First-principles data

Calculations on the product complex of the gas-phase ligand exchange WH(CH3)5 + AlH3 → WH2(CH3)4 + AlH2(CH3) (singlet) with PBE0-D3(BJ)//ωB97X-D3(BJ) (remark: not checked against measurements) yield a H$_{rel}$ (298 K, separated reactants as zero) of -215.5 kJ mol⁻¹.

With PBEsol, we obtain for a single Hf atom adsorbed at the B step edge (triangular microfacet) of Ti(0001) (remark: the same calculation in r2SCAN+rVV10 missed its lab check on metal adatoms; one such structure, met by chance) an adsorption energy from the free atom, once it has entered or rearranged the surface of -6.985 eV.

Calculations on SrZrO$_{3}$ perovskite with combined La_Sr and K_Sr substitution (1 and 1 per 8 f.u.) (lowest-energy ordering sampled, stress-free Pm structure, pseudocubic axes labeled so that a ≤ b ≤ c) with r2SCAN+rVV10 (remark: not checked against measurements) yield a lattice parameter a of 4.098 Å, a cell parameter along the b axis of 4.098 Å, a c-axis lattice constant of 4.109 Å, a volume per f.u. of 69.01 Å³, a mean bridging-anion bond angle between neighbouring octahedra of 156.1 deg and a maximum deviation of the cell angles from 90° of 0.4 deg.

With HSE06 on r2SCAN geometries, we obtain for interstitial Sn in amorphous Ta$_{3}$N$_{5}$ (most stable site in each amorphous cell, cell-averaged) (remark: not checked against measurements; a learned potential made the glass) a transition level (4+/2+) above E$_{v}$ of 1.59 eV.

Calculations on one impact of a neutral 25 eV Ar atom on fluorinated m-HfO$_{2}$($\bar{1}$11) holding 18.3 F/nm², after 4.6/nm² exchanges of O for 2 F (normal incidence, aimed 0.1 Å from the highest Hf atom, on a line passing 1.35 Å from F 1.2 Å above the top and 1.67 Å from F 1.0 Å above the top, slab at 0 K, depth measured below the host's highest atom, negative above it) with r2SCAN molecular dynamics (remark: the total energy wasn't well conserved; one trajectory, not a mean) yield an instantaneous projectile kinetic energy (t = 42.8 fs) of 7.17 eV, an instantaneous projectile kinetic energy (t = 53.2 fs) of 7.50 eV, an instantaneous projectile kinetic energy (t = 64 fs) of 7.40 eV and an instantaneous projectile kinetic energy (t = 74.9 fs) of 7.37 eV.

With HSE06, we obtain for the silicon interstitial in ordered Ga$_{0.875}$Al$_{0.125}$As [F$\bar{4}$3m, No. 216] (ordered alloy) (remark: a further charge may be stable; a lower state may be missing; this method missed its lab check) a lowest stable net charge of 0.00 e.

Calculations on a tellurium dopant on an oxygen site in wurtzite ZnO [P6$_{3}$mc, No. 186] (spin-polarized, total moment 0 μB at charge state +4 and 1 μB at charge state +3, not the lowest-energy structure but a metastable one at charge state +3) with HISS (remark: the same atoms are lower as another defect; a lower electronic state was found; one charge is never the lowest (negative U); an unsure charge correction; such values missed their lab check) yield a lattice relaxation energy in charge state +4, starting from the relaxed structure of charge state +3 of 2.19 eV and a lattice relaxation energy in charge state +3, starting from the relaxed structure of charge state +4 of 1.43 eV.

Calculations on the ligand transfer F* + TiCl4 → Cl* + TiFCl3, which hands Cl to a top Al atom (originally bonded to 5 F; already with 2 Cl in place of as many F) on α-AlF$_{3}$(01$\bar{1}$2) at its fivefold-coordinated site (1.92 nm^2 surface supercell) with r2SCAN+rVV10 (remark: other bonds change too; the ligand ends on another atom) yield a zero-point correction to ΔE$_{r}$, non-interacting reactants to non-interacting products of -0.01 eV.

With RPBE on r2SCAN+rVV10 geometries, we obtain for a shorted capacitor of wurtzite AlN (0001) between W(110) electrodes (8 cation planes thick, bcc W strained to fit the film, abrupt single-domain model, polarized from bottom to top, with one N vacancy in the layer of cation plane 3 from the bottom, one per 42 Å², neutral cell) (remark: not checked against measurements) a formation energy of a vacancy with respect to N$_{2}$ at 0 K, without correction of 4.74 eV.

With HSE06, we obtain for a cadmium dopant on a titanium site in cubic SrTiO$_{3}$ [Pm$\bar{3}$m, No. 221] (remark: a further charge may be stable) a q$_{max}$ (stable charge states) of 1 e and a lowest stable net charge of -2 e.

With r2SCAN+rVV10, we obtain for the reaction Ge2H6(g) → Ge2H5* + H* (dissociative adsorption) at facing atoms of two dimer rows (bare Si and bare Si) on (2×1) Si(001) at zero adsorbate coverage (slab area 2.36 nm² per cell) (remark: not checked against measurements) an adsorption energy E$_{ads}$ of the reactant (negative = exothermic) of -0.71 eV.

With r2SCAN-D4//ωB97X-D3(BJ), we obtain for the homogeneous gas reaction in which RhCl(PF3)2 and Al(C2H5)3 swap ligands to yield Rh(C2H5)(PF3)2 and Al(C2H5)2Cl (remark: not checked against measurements) a ΔH$_{r}$(T = 298 K) of -109.2 kJ mol⁻¹.

With binary-encounter-Bethe (BEB) theory on G0W0 levels//ωB97X-D3(BJ), we obtain for gaseous CS2 (name: carbon disulfide) (remark: not checked against measurements) a k$_{iz}$ (Maxwellian, T$_{e}$ = 2 eV) of 3.1e-16 m³/s, a k$_{iz}$ (Maxwellian, T$_{e}$ = 3 eV) of 2.4e-15 m³/s, a k$_{iz}$ (Maxwellian, T$_{e}$ = 5 eV) of 1.5e-14 m³/s and a k$_{iz}$ (Maxwellian, T$_{e}$ = 10 eV) of 7e-14 m³/s.

Calculations on the reaction Ti(N(CH3)2)2Cl2* + SiH3* → Ti(N(CH3)2)2Cl* + SiH3Cl* on Si-terminated C49-TiSi2(021) (axes a < c < b) with RPBE//rev-vdW-DF2 yield an activation barrier from reactants adsorbed at infinite separation of 1.13 eV.

With harmonic transition-state theory on optB88-vdW//rev-vdW-DF2, we obtain for the reaction HfH(NH2)Cl2* → HfH(NH2)Cl* + Cl* on Hf/N-terminated HfN(100) (remark: the same calculation in rev-vdW-DF2 missed its lab check on barriers) a log10 of the forward rate constant in s⁻¹ at 200 °C of 3.6, a log10 of the forward rate constant in s⁻¹ at 300 °C of 5.2, a log10 of the forward rate constant in s⁻¹ at 400 °C of 6.4 and a log10 of the reverse reaction rate per site in s⁻¹ at unit coverages and 300 °C of 10.3.

With ωB97M-V/SMD//B3LYP-D4, we obtain for the intermediate in the aqueous cleavage of the Si-Cl bond of Si(SiH3)3-Cl (a cluster model of silicon after a halogen's etch) by HF (4 further explicit waters, etchant at 1 mol/L, associative path; at this point: adduct) a Si(central)–Cl(leaving) Wiberg index of 0.29, an IAO charge on the central Si atom of 0.43 e, an IAO charge on the leaving Cl of -0.68 e and a WBI(Si–F, new bond) of 0.42.

With PBEsol, we obtain for ferroelectric orthorhombic ZrO$_{2}$ (space group Pca21) with 1.56% of the anion sites occupied by S (zero stress, Zr$_{32}$O$_{63}$S supercell, homogeneous polarization switching via the tetragonal phase) (remark: not checked against measurements) an energy offset of the reversed-polarization state from the starting state, without dopant migration of 0.1 meV per formula unit and a c-axis spontaneous polarization, half the polarization change on switching of 56.9 μC/cm2.

With r2SCAN+rVV10, we obtain for a single Ag adatom on monolayer WS$_{2}$ (remark: this method missed its lab check on barriers) an E$_{a}$ for hopping along the fast-diffusion direction of 0.058 eV.

Calculations on In at the [1$\bar{2}$10](10$\bar{1}$3) STGB in hcp Ru (tilt axis [1$\bar{2}$10], boundary plane (10$\bar{1}$3)) (substitutional at the most open Ru site, one solute per 0.67 nm²) with r2SCAN (remark: this method missed its lab check) yield a segregation energy relative to a substitutional site in bulk Ru (negative = favorable segregation) of -0.90 eV.

Calculations on CH$_{3}$* on Al/Ni-terminated NiAl(110) with 3.0 EtCp/nm² (cell cross-section 1.64 nm^2) with optB88-vdW//rev-vdW-DF2 (remark: the same calculation in rev-vdW-DF2 missed its lab check on clean surfaces; the clean surface's cell may differ in width) yield a change in adsorption energy relative to the clean surface (positive = weaker binding) of 0.01 eV.

With r2SCAN molecular dynamics, we obtain for the recoil ejection of Si from the surface of Si0.5Ge0.5(100)-(2×1), with one H on each dimer atom, then modified (H replaced by F: 6.5 per nm²) (kick along the outward normal to the Si atom and not to its ligands, which has 3 Si-F and 1 Si-Ge bonds to the surface or its ligands and lies 0.98 Å below the highest atom, 1.22 nm² cell at 0 K, one trajectory after a recoil of 5.487 eV, the departing fragment being the kicked atoms with any ligands that hung on them, less any that have broken away) a perpendicular kinetic energy of the ejecting fragment, t = 29.43 fs of 1.25 eV and a perpendicular kinetic energy of the ejecting fragment, t = 58.85 fs of 1.02 eV.

Calculations on Si$_{3}$H$_{8}$* → SiH$_{3}$SiHSiH$_{3}$* + H* on Si-terminated IrSi(011) (b < a < c) with 5.1 F nm⁻² preadsorbed (cell cross-section 1.57 nm^2) with optB88-vdW//rev-vdW-DF2 (remark: not checked against measurements; an adsorbed state may be short-lived; it may split as it lands; a bond is so stretched that an adsorbate may be little more than its pieces) yield a ΔE of reaction with adsorbates at infinite separation of -1.43 eV.

Calculations on the reaction AsH2* + H* → AsH* + H2(g) (elimination from an adsorbed fragment; the group's H leaves with the other site's H, and its As atom bonds to that site) at two bonded surface atoms (Al-AsH2 and As-H) on otherwise clean (110)-oriented AlAs surface (periodic surface cell, 1.36 nm²) with RPBE//r2SCAN+rVV10 (remark: not checked against measurements) yield a ΔE to the non-interacting products (reaction energy) of 0.23 eV.

With r2SCAN, we obtain for a Zn atom (bonded to 4 O; 3.89 Å from the defect) at an O vacancy holding one H (charge -1; as H on metal; the missing O was bonded to 3 In and 1 Zn; nearest metals In at 1.6 Å, In at 2.0 Å, Zn at 2.1 Å, In at 2.7 Å and In at 3.4 Å) in amorphous 5:1:3 indium-gallium-zinc oxide (remark: not checked against measurements; a learned potential made the glass; it may ionize in a larger cell; metals trap two of the electrons, and in HSE06 such forms are almost never as stable as charge +1; without the cell's charged background, about 0.2 eV higher per unit of positive charge; with the core hole its sign may differ) an initial-state Zn 1s core-level shift (CLS) from the mean Zn binding energy in the defect-free film of 0.09 eV and a change in the atom's initial-state Zn 1s binding energy on introducing the defect of -0.12 eV.